Simulation summary

Ag2ZnGeS2Se2 (Fmm2); PET-OMat-S (machine-learned potential); atomic volume: 23.8 Å³/atom
LaNi2Mg (R-3m); vdW-DF-C09; atomic volume: 18.5 Å³/atom
Mg4ZnO5 (Immm), P = 2 GPa; DFT (r2SCAN); atomic volume: 9.2 Å³/atom
W3VC4 (Pmm2); DFT (r2SCAN); atomic volume: 10.1 Å³/atom